Compound	Symmetry	Case	Method	Remark	Result	measured
MoAs2	C2/m	-	DFT (PBEsol)	-	density of electronic states g(E) within roughly 0.2 eV on either side of the Fermi level 0.346 states/eV per atom	-
monoclinic ordered Hf0.5Ti0.5NCl	P21/m, no. 11	2D slab, 2 ML	HSE06 hybrid DFT	-	calculated lowest direct bandgap 2.189 eV	-
Ru2FePb	Fm-3m	-	DFT-LDA	doubtful	density of electronic states g(E) within roughly 0.2 eV on either side of the Fermi level 0.891 states/eV per atom; spin polarization near EF 22.92 %	-
MoPt2-type VPt2	-	(010) slab, d_slab = 7.6 Å	DFT (PBEsol)	-	nearest-neighbor distance averaged over all atoms 2.616 angstrom; slab thickness between the outermost nuclei 5.658 angstrom; closest atom–atom distance 2.575 angstrom	-
rhombohedral CSi3	R3m, no. 160	(11-20) slab, d_slab = 5.1 Å	DFT (PBE)	-	density of electronic states g(E) within roughly 0.2 eV on either side of the Fermi level 0.352 states/eV per atom	-
CuZnO2	-	(110) film, about 8 Å thick ({110} on the underlying tetragonal axes), with Mg for the outermost Cu	DFT (PBEsol)	-	IP 4.50 eV	-
orthorhombic Cu2NiSn	Cmcm, no. 63	(001) slab, d_slab = 6.5 Å	DFT (PBE)	-	nearest-neighbor distance averaged over all atoms 2.612 angstrom; slab thickness between the outermost nuclei 4.792 angstrom; closest atom–atom distance 2.576 angstrom	-
ordered HfSe0.5S1.5	-	2D slab	optB88-vdW	doubtful: it includes the strain energy of another functional's geometry	formation energy -1.66 eV atom⁻¹	-
CsI	Fm-3m	(001) surface, 7.6 Å film	DFT-LDA	-	surface formation energy 0.14 J m⁻²	-
3R-CuInO2	-	(10-10) slab, d_slab = 5.8 Å	DFT (PBE)	-	nearest-neighbor distance averaged over all atoms 1.879 angstrom; slab thickness between the outermost nuclei 5.610 angstrom; closest atom–atom distance 1.745 angstrom	-
hexagonal Ti	P6/mmm, no. 191	(11-20) slab, d_slab = 4.6 Å	DFT (PBE)	-	density of electronic states g(E) within roughly 0.2 eV on either side of the Fermi level 2.312 states/eV per atom	-
trigonal Ge2Sb2S5	P-3m1, no. 164	-	r2SCAN+rVV10	doubtful	direction-averaged hole mass mh (harmonic mean) 0.288 m_0	-
monoclinic ordered W0.5Mo0.5STe	Cm, no. 8	2D slab, 2 ML	DFT (PBEsol)	-	calculated Eg 0.00 eV	-
hexagonal close-packed Tc	-	(10-10) slab, d_slab = 7.1 Å	rev-vdW-DF2	-	electron work function 4.78 eV	Tc (P63/mmc): work function 4.88 eV (polycrystal)
monoclinic LuYO3	P2/m, no. 10	-	SevenNet-l3i5 (machine-learned potential)	-	formation energy -3.54 eV atom⁻¹	-
rhombohedral ScGa2AlO6	R3, no. 146	-	DFT (PBE)	-	ρ_calc 5.003 g/cm3; nearest-neighbor distance averaged over all atoms 1.943 angstrom; length of lattice vector a 5.069 angstrom; unit cell dimension c 13.75 angstrom; average distance from Sc to its 6 nearest neighbors 2.121 angstrom; average distance from Ga to its 6 nearest neighbors 2.046 angstrom	-